Simulation summary

crystal; space group; method; G_VRH [GPa]; VRH-averaged elastic modulus E [GPa]; Hill-averaged Poisson ratio; polycrystalline longitudinal sound velocity [km/s]; transverse sound velocity v_t of the polycrystalline aggregate [km/s]; Θ_D (elastic) [K]
orthorhombic Sc2Ni2Zn; #71; MACE-MPA-0 (machine-learned potential); 33.88; 90.85; 0.341; 4.993; 2.455; 325.0
orthorhombic TaNb3N4; #35; SevenNet-l3i5 (machine-learned potential); 184.8; 468.5; 0.267; 7.758; 4.372; 649.7